rhombohedral Mg4Ge3Se5Te2 in R3m, biaxially strained by -1% in the (0001) plane / r²SCAN / m_e*: 0.26 mₑ
Sn2TiSe3Te3 in P3m1 / rev-vdW-DF2 / average DOS within approximately ±0.2 eV of the Fermi level: 0.374 states/eV per atom